At the DFT-PBEsol level, non-crystalline Ni36Al54N10 (amorphized by a melt-quench cycle) (remark: a learned potential made the glass) shows a representative N-to-nearest-N distance of 2.76 Å, a typical interatomic distance from nitrogen to the closest nickel of 3.00 Å, a typical interatomic distance from nitrogen to the closest aluminum of 1.89 Å, a representative Ni-to-nearest-Ni distance of 2.51 Å, a typical interatomic distance from nickel to the closest aluminum of 2.35 Å and a representative Al-to-nearest-Al distance of 2.65 Å.